compound  space group  system  method  remark  result
Pt(111) (clean surface)  -  tetrakis(dimethylamido)hafnium adsorbed, surface cell area 1.07 nm², p = 10 Pa  transition-state theory on r2SCAN+rVV10  its electronic state is in doubt  lg θeq for molecular adsorption at 250 °C, with no reactions considered 0.0
individual Co atom on the (111) surface of Ir  -  -  RPBE  the same calculation in r2SCAN+rVV10 missed its lab check on metal adatoms  Ead, free-atom reference (negative for exothermic adsorption) -3.428 eV
monoclinic P21/c HfO2 co-doped with Y (6.25%) and Nb (6.25%) on the cation sublattice  -  cell and ions relaxed to zero stress, single Hf28Y2Nb2O64 SQS cell  hybrid DFT (HSE06)  not checked against measurements  mean optical dielectric constant 4.33
HfZrO4  Pc  vacancy of Zr, polar orthorhombic phase, Hf and Zr in alternate (001) planes, charge -1, spin 1/2, about C1 symmetry, nucleus: Zr with 7 O at 2.09 to 2.32 Å, 2.98 Å from the atom with the most spin  r2SCAN on HSE06 geometries  the state is in doubt; the isotropic part lacks core polarization; in a test radical the isotropic part was over 25% off the all-electron value  b(⁹¹Zr) (axial hf coupling, A∥ = a + 2b) -4.44 MHz
Mo(110) with its terrace covered by 8.0 F per nm²  -  etch step *MoOF2 + *F → MoOF3(g) (the Mo is an adatom, and takes F from the terrace), cell area 1.12 nm²  transition-state theory on rev-vdW-DF2//r2SCAN+rVV10  not checked against measurements; a structure isn't fully relaxed; the products lie above the transition state  log10 of the rate constant for crossing the barrier from the initial state, in s⁻¹, at 25 °C 4.4; log10 of the rate constant for crossing the barrier from the initial state, in s⁻¹, at 250 °C 8.0; log10 of the rate constant for crossing the barrier from the initial state, in s⁻¹, at 600 °C 9.9
monoclinic P21/c HfO2 co-doped with Ca (3.12%) and Nb (6.25%) on the cation sublattice  -  cell and ions relaxed to zero stress, single Hf29Nb2CaO64 SQS cell  DFT (r2SCAN)  -  orientationally averaged static dielectric constant, clamped cell 18.6; smallest principal static relative permittivity, strain-clamped 15.1; intermediate principal component of the static permittivity tensor (clamped) 19.5; largest principal static εr at constant strain 21.4
Hf0.5Zr0.5O2 in the tetragonal P42/nmc structure with Sr replacing 9.38% of the cations, charge-balanced by vacancies on 4.69% of the O sites  -  cell and ions relaxed to zero stress, single Zr15Hf14Sr3O61 SQS cell  r2SCAN+rVV10  this method missed its lab check; the tetragonal cell is distorted, and is tetragonal only on average; the cell is held, and may deform if free; nearer to cubic than to tetragonal  orientationally averaged static dielectric constant, clamped cell 40.0; smallest principal static relative permittivity, strain-clamped 25.9; intermediate principal component of the static permittivity tensor (clamped) 32.4; largest principal static εr at constant strain 61.6
a-In2O3  -  O atom (bonded to 3 In; 3.05 Å from the defect) at an O vacancy (charge 0; the missing O was bonded to 3 In; nearest metals In at 1.7 Å, In at 2.0 Å, In at 2.6 Å, In at 3.8 Å and In at 3.8 Å)  DFT (r2SCAN)  such values missed their lab check; a learned potential made the glass; it may ionize in a larger cell  NQCC C_Q for ¹⁷O 5.85 MHz; quadrupole asymmetry parameter η 0.43
fivefold site on the (01-12) surface of GaF3  -  reaction Ga* + 3 F* + 3 HNMe2(g) → Ga vacancy + Ga(NMe2)3(g) + 3 HF(g) at a top Ga atom (originally bonded to 5 F), cell area 2.01 nm²  HSE06-D3(BJ)//r2SCAN+rVV10  r2SCAN+rVV10 missed its lab check on which materials etch  overall reaction energy per atom removed 5.59 eV
interstitial H in amorphous In-Ga-Zn oxide (In:Ga:Zn = 2:3:1)  -  174-atom sample no. 1  HSE06 + transition-state theory with r2SCAN prefactors  a learned potential made the glass; the activation energy is too high, to judge by measurements  activation energy of the defect diffusion coefficient, charge +1, 100–400 °C 1.27 eV; log10 of the Arrhenius prefactor of the diffusivity in cm²/s for charge +1 between 100 and 400 °C -0.9
a-InGaZnO4 model prepared by cooling at 3 K/ps  -  O atom (bonded to 1 In, 2 Ga and 1 Zn; 2.64 Å from the defect) at an O vacancy holding one H (charge -1; as H on metal; the missing O was bonded to 2 Ga and 2 Zn; nearest metals Zn at 1.3 Å, Zn at 1.6 Å, Ga at 2.3 Å, In at 2.8 Å and Ga at 3.2 Å)  DFT (r2SCAN)  not checked against measurements; a learned potential made the glass; it may ionize in a larger cell; metals trap two of the electrons, and in HSE06 such forms are almost never as stable as charge +1; without the cell's charged background, about 0.2 eV higher per unit of positive charge; with the core hole its sign may differ  O 1s binding energy shift without final-state effects, relative to the O average in the defect-free film 0.40 eV; O 1s binding energy shift in the initial-state approximation, relative to the same atom without the defect 0.25 eV
dissociative (e,2e) reaction of gas-phase SbOF3 leading to neutral SbF3 and the O⁺ ion  -  -  B2GP-PLYP-D3(BJ)//ωB97X-D3(BJ)  not checked against measurements  0 K thermochemical threshold energy 15.54 eV